{"compound": "Pt₅NiGeSi₂", "space_group": "C2, No. 5", "system": "neutral Pt-on-Ge antisite defect, 36-atom cell, from the pure elements", "method": "MACE-MPA-0 (machine-learned potential)", "ΔEf [eV]": 2.25}
{"compound": "ordered W₀.₅Mo₀.₅Ge₀.₂₅Si₁.₇₅", "space_group": "P4mm, No. 99", "system": "neutral vacant Ge site, 48-atom cell, from the pure elements", "method": "hybrid DFT (HSE06)", "remark": "doubtful: it includes the strain energy of another functional's geometry", "ΔEf [eV]": 2.53}
{"compound": "SrScAs", "space_group": "P4/nmm, No. 129", "system": "neutral vacant As site, 48-atom cell, from the pure elements", "method": "PET-OMAD-S (machine-learned potential)", "ΔEf [eV]": 3.84}
{"compound": "AlSeO₄F", "space_group": "P1̄, No. 2", "system": "neutral vacant F site, 28-atom cell, from the pure elements", "method": "DFT (r2SCAN)", "remark": "doubtful: the cell, or its vacuum, may be too small for this result", "ΔEf [eV]": 5.82}
{"compound": "Pd₇Cu₂", "space_group": "P3̄1m, No. 162", "system": "neutral vacant Cu site, 27-atom cell, Pd-rich", "method": "BEEF-vdW", "remark": "doubtful: it includes the strain energy of another functional's geometry", "ΔEf [eV]": 1.14}
{"compound": "Na₂AuSn₃", "space_group": "P6₃/mmc, No. 194", "system": "neutral Au-on-Na antisite defect (6-fold site), 24-atom cell, from the pure elements", "method": "PBEsol+D3", "remark": "doubtful: it includes the strain energy of another functional's geometry", "ΔEf [eV]": 1.38}
{"compound": "Au₂Ga₂Sb", "space_group": "P6₃/mmc, No. 194", "system": "neutral Au-on-Sb antisite defect, 30-atom cell, from the pure elements", "method": "r2SCAN+SOC", "ΔEf [eV]": 0.00}
{"compound": "Ca₂Pd₉Sb₄", "space_group": "P3̄m1, No. 164", "system": "neutral vacant Ca site, 45-atom cell, from the pure elements", "method": "DFT (PBEsol)", "ΔEf [eV]": 2.47}
{"compound": "Ba₂CaMg₃", "space_group": "P4/mmm, No. 123", "system": "neutral B interstitial defect, 24-atom cell, from the pure elements", "method": "DFT (LDA)", "ΔEf [eV]": 1.72}
{"compound": "V2Ru3Ir3", "space_group": "P-6m2", "system": "neutral Ir-on-V antisite (site 2 of 2), 24-atom cell, from the pure elements", "method": "hybrid DFT (HSE06)", "remark": "doubtful: it includes the strain energy of another functional's geometry", "ΔEf [eV]": 0.36}
{"compound": "MgLa2YN", "space_group": "P4/mmm", "system": "neutral La vacancy, 30-atom cell, from the pure elements", "method": "DFT (PBEsol)", "ΔEf [eV]": 2.32}
{"compound": "SrCu₂GeS₄", "space_group": "P3₂21, No. 154", "system": "neutral S self-interstitial, 24-atom cell, from the pure elements", "method": "hybrid DFT (HSE06)", "remark": "doubtful: it includes the strain energy of another functional's geometry", "ΔEf [eV]": 1.88}
{"compound": "SnAl₂O₄", "space_group": "Ama2, No. 40", "system": "neutral vacant Al site, 42-atom cell, from the pure elements", "method": "hybrid DFT (HSE06)", "ΔEf [eV]": 9.45}
{"compound": "SrRhGa₃", "space_group": "I4mm, No. 107", "system": "neutral vacant Ga site (5-fold site), 25-atom cell, from the pure elements", "method": "r2SCAN+D3(BJ)-ATM", "ΔEf [eV]": 1.69}
{"compound": "Ti₄SnC₂Se", "space_group": "P6̄m2, No. 187", "system": "neutral Se-on-Ti antisite defect (site 1 of 2), 32-atom cell, from the pure elements", "method": "vdW-DF2", "remark": "doubtful: it includes the strain energy of another functional's geometry", "ΔEf [eV]": 6.54}
{"compound": "InGa3P4", "space_group": "P-4m2", "system": "neutral Ga-on-In antisite, 32-atom cell, from the pure elements", "method": "AM05", "remark": "doubtful: it includes the strain energy of another functional's geometry", "ΔEf [eV]": -0.47}
{"compound": "La₂PdSb₂", "space_group": "P6₃mc, No. 186", "system": "neutral Pd self-interstitial, 40-atom cell, from the pure elements", "method": "hybrid DFT (HSE06)", "remark": "doubtful: it includes the strain energy of another functional's geometry", "ΔEf [eV]": -0.58}
{"compound": "YSc₂Cu", "space_group": "Cmcm, No. 63", "system": "neutral vacant Sc site, 32-atom cell, from the pure elements", "method": "r2SCAN+SOC", "remark": "doubtful: it includes the strain energy of another functional's geometry", "ΔEf [eV]": 2.01}
{"compound": "Ca₂AgAl₇", "space_group": "P4mm, No. 99", "system": "neutral Ca-on-Al antisite defect (site 1 of 5), 40-atom cell, from the pure elements", "method": "DFT (r2SCAN)", "ΔEf [eV]": 2.11}
{"compound": "ordered Cd₀.₅Hg₀.₅Se₀.₂₅Te₀.₇₅", "space_group": "Pmm2, No. 25", "system": "neutral vacant Te site (site 1 of 2), 32-atom cell, from the pure elements", "method": "DFT (r2SCAN)", "ΔEf [eV]": 1.83}
{"compound": "ordered Ga₀.₅Al₁.₅NAs", "space_group": "Pm, No. 6", "system": "neutral vacant N site (next to 4 Al), 32-atom cell, from the pure elements", "method": "r2SCAN+SOC", "remark": "doubtful: it includes the strain energy of another functional's geometry", "ΔEf [eV]": 4.08}
{"compound": "Zn8SeTe7", "space_group": "Cm", "system": "neutral Zn interstitial, 32-atom cell, from the pure elements", "method": "DFT (PBEsol)", "ΔEf [eV]": 1.76}
{"compound": "CsO₄Br", "space_group": "I4₁/amd, No. 141", "system": "neutral vacant Br site, 24-atom cell, from the pure elements", "method": "SCAN", "remark": "doubtful: it includes the strain energy of another functional's geometry", "ΔEf [eV]": 0.59}
{"compound": "SrLaRu₂Si₂", "space_group": "P4mm, No. 99", "system": "neutral Ru-on-La antisite defect, 24-atom cell, from the pure elements", "method": "hybrid DFT (HSE06)", "remark": "doubtful: it includes the strain energy of another functional's geometry", "ΔEf [eV]": 4.25}